{"compound": "an O vacancy near the interface of Al2O3 on cation-terminated In0.5Ga0.5As(001)", "system": "5.8 Å into the amorphous Al2O3 from interface 1, the upper cation-terminated (001) face of In0.5Ga0.5As against Al2O3, total charge 0, reaction: the O vacancy + H2 → 2 H on its cations", "method": "r2SCAN+rVV10", "remark": "one path at one site in one model; the H2 is bound to the site; not checked against measurements", "initial-state energy on the reaction path, measured from the bare neutral site and isolated H2 [eV]": 0.83, "energy of the transition state with respect to the neutral site plus free H2 [eV]": 0.87, "final-state energy, E_FS, with the bare neutral site and H2 in the gas phase as the energy zero [eV]": -1.11}
{"compound": "regular Si-O bond near the interface of HfO2 on Si(001)", "system": "0.4 Å into the Si from interface 1, the upper (001) face of Si against HfO2, total charge 0, reaction: Si-O + H2 → Si-H + H-O", "method": "DFT (r2SCAN)", "remark": "one path at one site in one model; not checked against measurements", "initial-state energy on the reaction path, measured from the bare neutral site and isolated H2 [eV]": 0.41, "energy of the transition state with respect to the neutral site plus free H2 [eV]": 2.55, "final-state energy, E_FS, with the bare neutral site and H2 in the gas phase as the energy zero [eV]": 2.44}
{"compound": "O vacancy close to an interface in the HfO2:Al/SiO2/Si(001) stack", "system": "0.2 Å into the amorphous HfO2 from interface 3, the second interface of SiO2 with HfO2, total charge 0, reaction: the O vacancy + H2 → 2 H on its cations", "method": "DFT (r2SCAN)", "remark": "one path at one site in one model; may include a change elsewhere in the stack; not checked against measurements", "initial-state energy on the reaction path, measured from the bare neutral site and isolated H2 [eV]": -0.05, "energy of the transition state with respect to the neutral site plus free H2 [eV]": 0.29, "final-state energy, E_FS, with the bare neutral site and H2 in the gas phase as the energy zero [eV]": -0.05}
{"compound": "O vacancy near the a-Al2O3/monolayer-MoS2 interface", "system": "6.2 Å into the amorphous Al2O3 from interface 1, total charge 0, reaction: the O vacancy + H2 → 2 H on its cations", "method": "HSE06+D3(BJ)", "remark": "one path at one site in one model; may include a change elsewhere in the stack; not checked against measurements", "initial-state energy on the reaction path, measured from the bare neutral site and isolated H2 [eV]": 0.59, "final-state energy, E_FS, with the bare neutral site and H2 in the gas phase as the energy zero [eV]": -2.16}
{"compound": "O vacancy close to the o-HfO2(100)/a-SiO2 heterointerface", "system": "5.0 Å into the amorphous SiO2 from interface 1, total charge 0, reaction: Si-Si + H2 → Si-H + H-Si", "method": "RPBE", "remark": "one path at one site in one model; may include a change elsewhere in the stack; not checked against measurements", "initial-state energy on the reaction path, measured from the bare neutral site and isolated H2 [eV]": 0.18, "energy of the transition state with respect to the neutral site plus free H2 [eV]": 2.31, "final-state energy, E_FS, with the bare neutral site and H2 in the gas phase as the energy zero [eV]": -0.45}
{"compound": "intact Si-Si bond near the interface of SiO2 atop strain-relaxed Si0.5Ge0.5(001)", "system": "0.7 Å into the Si0.5Ge0.5 from interface 2, total charge 0, reaction: Si-Si + H2 → Si-H + H-Si", "method": "RPBE", "remark": "one path at one site in one model; not checked against measurements", "initial-state energy on the reaction path, measured from the bare neutral site and isolated H2 [eV]": 0.61, "energy of the transition state with respect to the neutral site plus free H2 [eV]": 2.51, "final-state energy, E_FS, with the bare neutral site and H2 in the gas phase as the energy zero [eV]": 1.57}
{"compound": "non-defective Si-O bond near the SiO2-on-Al0.25Ga0.75N interface (polar faces)", "system": "1.4 Å into the amorphous SiO2 from interface 2, the N face, (000-1), of Al0.25Ga0.75N against SiO2, total charge 0, reaction: Si-O + H2 → Si-H + H-O", "method": "hybrid DFT (HSE06)", "remark": "one path at one site in one model; the bonds that change differ from those named; the reactants have a lower arrangement; not checked against measurements", "initial-state energy on the reaction path, measured from the bare neutral site and isolated H2 [eV]": 0.07}
{"compound": "oxygen vacancy near the Si4O5N2/Si(001) interface", "system": "1.3 Å into the Si from interface 2, total charge 0, reaction: Si-Si + H2 → Si-H + H-Si", "method": "RPBE", "remark": "one path at one site in one model; not checked against measurements", "initial-state energy on the reaction path, measured from the bare neutral site and isolated H2 [eV]": 0.86, "energy of the transition state with respect to the neutral site plus free H2 [eV]": 1.84, "final-state energy, E_FS, with the bare neutral site and H2 in the gas phase as the energy zero [eV]": 0.56}
{"compound": "O vacancy near the interface of SiO2 on strain-relaxed Si0.25Ge0.75(001)", "system": "5.4 Å into the amorphous SiO2 from interface 1, total charge 0, reaction: Si-Si + H2 → Si-H + H-Si", "method": "RPBE", "remark": "one path at one site in one model; may include a change elsewhere in the stack; not checked against measurements", "initial-state energy on the reaction path, measured from the bare neutral site and isolated H2 [eV]": 0.49, "energy of the transition state with respect to the neutral site plus free H2 [eV]": 2.60, "final-state energy, E_FS, with the bare neutral site and H2 in the gas phase as the energy zero [eV]": -0.39}
{"compound": "regular Si–O bond near the SiO2/4H-SiC interface on the polar faces, model 3", "system": "0.2 Å into the amorphous SiO2 from interface 1, the Si face, (0001), of 4H-SiC against SiO2, total charge 0, reaction: Si-O + H2 → Si-H + H-O", "method": "DFT (r2SCAN)", "remark": "one path at one site in one model; not checked against measurements", "initial-state energy on the reaction path, measured from the bare neutral site and isolated H2 [eV]": 0.05, "energy of the transition state with respect to the neutral site plus free H2 [eV]": 2.12, "final-state energy, E_FS, with the bare neutral site and H2 in the gas phase as the energy zero [eV]": 0.26}
{"compound": "near-interfacial oxygen vacancy in the Al2SiO5/GaN(0001) system", "system": "1.1 Å into the amorphous Al2SiO5 from interface 2, the N face, (000-1), of GaN against Al2SiO5, total charge 0, reaction: among the atoms of the O vacancy + H2, a step that breaks Al-Si and H-H and forms Al-H, Al-H, Al-H, O-Si and Si-H", "method": "hybrid DFT (HSE06)", "remark": "one path at one site in one model; not checked against measurements", "initial-state energy on the reaction path, measured from the bare neutral site and isolated H2 [eV]": 0.22, "final-state energy, E_FS, with the bare neutral site and H2 in the gas phase as the energy zero [eV]": 0.02}
{"compound": "normal Al-O bond at the orthorhombic HfO2(100)/amorphous Al2O3 interface", "system": "1.1 Å into the amorphous Al2O3 from interface 1, total charge 0, reaction: Al-O + H2 → Al-H + H-O", "method": "HISS", "remark": "one path at one site in one model; an end point may not be fully relaxed; may include a change elsewhere in the stack; not checked against measurements", "initial-state energy on the reaction path, measured from the bare neutral site and isolated H2 [eV]": 2.00, "final-state energy, E_FS, with the bare neutral site and H2 in the gas phase as the energy zero [eV]": 2.19}